Ca5PdCu4 (space group P4/mmm)
functional: PBEsol
bulk elastic modulus: 45 GPa

AuCu2AsSe4 (space group P-42m)
functional: HSE06
remark: doubtful: it includes the strain energy of another functional's geometry
formation energy per atom: 0.10 eV atom⁻¹

MgScAlTe4 (space group I-4, no. 82), uniaxial [110] strain of +1%
functional: HSE06
remark: doubtful
direction-averaged hole mass mh (harmonic mean): 0.918 mₑ

Zr6CuAuAl4 (space group I4/mmm, no. 139)
functional: r2SCAN
density of states within about 0.4 eV of the Fermi energy: 0.677 states/eV per atom
G_Hill: 54.52 GPa
Young's modulus E in the Hill approximation: 141.2 GPa
C11: 167.9 GPa
C12: 76.13 GPa
C13: 94.23 GPa

Rh3Ni3Cu (space group Cm, no. 8)
functional: SevenNet-l3i5 (machine-learned potential)
formation energy per atom: 0.04 eV atom⁻¹

InGaB4As6 (space group Cm, no. 8), uniaxial [001] strain of -1%
functional: HSE06
computed Eg: 0.85 eV

MgPt2Al (space group P4/mmm, no. 123), uniaxial [001] strain of -0.5%
functional: HSE06
density of states within about 0.2 eV of the Fermi energy: 0.219 states/eV per atom
average Fermi velocity: 9.327 10⁵ m/s

ZrRhAl5 (space group P4/mmm, no. 123), -2.4% (100) biaxial strain
functional: HSE06
computed Eg: 0.00 eV